DFT results

According to r²SCAN, Ca2ZnAsP (Cmc21) has a Zn 3d orbital occupancy per atom of 10, a normalized first moment of the occupied Zn 3d projected density of states about the VBM of -7.20 eV, an As 4s orbital occupancy per atom of 1.8, a normalized first moment of the occupied As 4s projected density of states about the VBM of -10.27 eV, an As 4p orbital occupancy per atom of 4.9 and a normalized first moment of the occupied As 4p projected density of states about the VBM of -1.92 eV.
At the r²SCAN level, Ba6IrGa (Pm) shows a Ga 4p orbital occupancy per atom of 2.8 and a gallium 4p band centre (filled states only, Fermi level at zero) of -2.05 eV.
According to r²SCAN+rVV10, rubidium hexachloroantimonate(V) (C2/c, no. 15) has a Rb 4p orbital occupancy per atom of 6.0, a normalized first moment of the occupied Rb 4p projected density of states about the VBM of -8.45 eV, a Sb 5s orbital occupancy per atom of 1.3, a normalized first moment of the occupied Sb 5s projected density of states about the VBM of -10.02 eV, a Sb 5p orbital occupancy per atom of 2.2 and a Cl 3p orbital occupancy per atom of 5.4.
According to r²SCAN, WRu3 (P63/mmc, no. 194) has a W 5d orbital occupancy per atom of 4.8, a tungsten 5d band centre (filled states only, Fermi level at zero) of -2.88 eV, a Ru 4d orbital occupancy per atom of 7.2 and a ruthenium 4d band centre (filled states only, Fermi level at zero) of -2.86 eV.
At the r²SCAN level, Sc4GeSiC (Cmcm, no. 63) shows a Sc 3d orbital occupancy per atom of 1.7, a scandium 3d band centre (filled states only, Fermi level at zero) of -2.48 eV, a Ge 4s orbital occupancy per atom of 1.5, a germanium 4s band centre (filled states only, Fermi level at zero) of -8.53 eV, a Ge 4p orbital occupancy per atom of 3.5 and a germanium 4p band centre (filled states only, Fermi level at zero) of -2.20 eV.
At the r²SCAN level, CsRbBi2O4 (C2, no. 5) shows a Bi 6p orbital occupancy per atom of 1.6, a normalized first moment of the occupied Bi 6p projected density of states about the VBM of -2.88 eV, an O 2p orbital occupancy per atom of 5.1 and a normalized first moment of the occupied O 2p projected density of states about the VBM of -1.85 eV.
At the r²SCAN level, Fe7Co (C2/m, no. 12) shows a Fe 3d orbital occupancy per atom of 6.8, an iron 3d band centre (filled states only, Fermi level at zero) of -2.39 eV, a Co 3d orbital occupancy per atom of 7.8 and a cobalt 3d band centre (filled states only, Fermi level at zero) of -2.53 eV.
According to r²SCAN, BaGdB12 (P4/mmm) has a Ba 5p orbital occupancy per atom of 5.9, a barium 5p band centre (filled states only, Fermi level at zero) of -13.06 eV, a Gd 5d orbital occupancy per atom of 1.6, a gadolinium 5d band centre (filled states only, Fermi level at zero) of -4.47 eV, a Gd 4f orbital occupancy per atom of 7.1 and a gadolinium 4f band centre (filled states only, Fermi level at zero) of -6.38 eV.
According to r²SCAN, La2NbN3 (C2/c) has a N 2p orbital occupancy per atom of 4.0 and a nitrogen 2p band centre (filled states only, Fermi level at zero) of -3.81 eV.
According to r²SCAN+rVV10, SbN2Se2 (C2/m, no. 12) has a Se 4p orbital occupancy per atom of 4.3 and a selenium 4p band centre (filled states only, Fermi level at zero) of -2.73 eV.
At the r²SCAN+rVV10 level, In2GaAlTe4 (C2, no. 5) shows an In 5s orbital occupancy per atom of 1.8, a normalized first moment of the occupied In 5s projected density of states about the VBM of -3.63 eV, an In 5p orbital occupancy per atom of 1.2, a Ga 4s orbital occupancy per atom of 1.2, a normalized first moment of the occupied Ga 4s projected density of states about the VBM of -7.20 eV and a Ga 4p orbital occupancy per atom of 1.9.
According to r²SCAN, WNi6Rh2 (C2/m) has a W 5d orbital occupancy per atom of 4.9, a tungsten 5d band centre (filled states only, Fermi level at zero) of -3.81 eV, a Ni 3d orbital occupancy per atom of 8.8, a nickel 3d band centre (filled states only, Fermi level at zero) of -2.15 eV, a Rh 4d orbital occupancy per atom of 8.3 and a rhodium 4d band centre (filled states only, Fermi level at zero) of -3.34 eV.